According to mTASK, WRuAg₂ [Ama2, no. 40] has a density of states within about 0.2 eV of the Fermi energy of 0.439 states/eV per atom.
At the v2-sregTM level, In₃NAs₂ [P3m1, no. 156] shows a density of states within about 0.2 eV of the Fermi energy of 0.123 states/eV per atom.
According to r²SCAN+SOC, Ti6IrBi [Pm-3] (+1.5% biaxial strain in the (001) plane) has a density of states within about 0.2 eV of the Fermi energy of 1.012 states/eV per atom.
At the HSE level, anti-ThCr2Si2-type Gd₂BiO₂ (ε = +1% along [001], all other strain components zero) shows a density of states within about 0.2 eV of the Fermi energy of 0.106 states/eV per atom, a spin polarization near E_F of -1.51 %, a highest spin magnetic moment among all atomic sites of 6.933 μB, a strain-induced change in total energy of 0.703 meV per atom and a stress along the uniaxial loading direction (positive for tension) of 1.082 GPa.
At the r²SCAN level, Nb6IrAl [Pm-3] (on the lattice of W6IrAl) shows a density of states within about 0.2 eV of the Fermi energy of 0.788 states/eV per atom.
According to r²SCAN+D3(BJ), FeB-type TiSi (under biaxial strain of +0.5% in the (001) plane) has a density of states within about 0.2 eV of the Fermi energy of 0.267 states/eV per atom, a strain-induced change in total energy of 0.746 meV per atom and a mean in-plane stress (negative in compression) of 1.706 GPa.
At the HSEsol level, NbC [Cmcm, no. 63] (constrained to the NbB lattice) shows a density of states within about 0.2 eV of the Fermi energy of 0.432 states/eV per atom and an average Fermi velocity of 6.953 10⁵ m/s.
At the rMS-RPBEl level, NbW [Cmmm, no. 65] shows a density of states within about 0.2 eV of the Fermi energy of 0.647 states/eV per atom and an average Fermi velocity of 7.371 10⁵ m/s.
According to GGA-PBEsol, BaPdCdGa [R3m, no. 160] (uniaxially strained by -2% along [0001]) has a density of states within about 0.2 eV of the Fermi energy of 0.608 states/eV per atom, an average Fermi velocity of 4.680 10⁵ m/s, a strain-induced change in total energy of 1.445 meV per atom and a stress along the uniaxial loading direction (positive for tension) of -0.861 GPa.
At the PBEsol+SOC level, Sc₂Ru₃Pt [R-3m, no. 166] shows a density of states within about 0.2 eV of the Fermi energy of 0.768 states/eV per atom.
According to HSE, NbCu₅ [F-43m, no. 216] has a density of states within about 0.2 eV of the Fermi energy of 0.339 states/eV per atom.
At the r²SCAN level, Ti₃C₂N [P-3m1, no. 164] shows a density of states within about 0.2 eV of the Fermi energy of 0.219 states/eV per atom, a ħω_p (directional average) of 5.093 eV, a Drude plasma frequency for light polarized in the basal plane of 5.482 eV, a bare c-axis plasma frequency ω_p,c of 4.207 eV, an orientation-averaged ρλ product of 13.11 10⁻¹⁶ Ω m² and a (ρλ)_ab of 11.31 10⁻¹⁶ Ω m².
According to GGA-PBEsol, HfAu₄ [I4/m, no. 87] (ε = +1% along [001], all other strain components zero) has a density of states within about 0.2 eV of the Fermi energy of 0.295 states/eV per atom, a strain-induced change in total energy of 1.109 meV per atom and a stress along the uniaxial loading direction (positive for tension) of 2.025 GPa.
According to MS2, TiMoGe₂Si₂ [Amm2, no. 38] has a density of states within about 0.2 eV of the Fermi energy of 0.407 states/eV per atom.
At the DFT-LDA level, ScAg5Si [P4/mmm] (on the lattice of ScPt5Si) shows a density of states within about 0.2 eV of the Fermi energy of 0.561 states/eV per atom.
According to HSE, Sc₄AsSe₃ [Cmmm, no. 65] has a density of states within about 0.2 eV of the Fermi energy of 0.411 states/eV per atom, a G_VRH of 51.29 GPa, a Hill-averaged Young's modulus of 128.7 GPa, a VRH Poisson's ratio of 0.254, a longitudinal sound velocity v_l (polycrystalline) of 5.560 km s⁻¹ and a v_t (polycrystal) of 3.192 km s⁻¹.